## H-decorated O vacancy near the interface of amorphous Al₂O₃ on amorphous SiO₂, 0.6 Å into the amorphous Al2O3 from interface 1
HSE06 results
remark: one site in one model; the passivant doesn't stay bonded at the defect; includes a wider rearrangement of the stack; an unsure charge correction; its depth differs with its charge; this method missed its lab check
Fermi level above the amorphous Al₂O₃ VBM at which charge states +3 and +1 have equal formation energy: 1.55 eV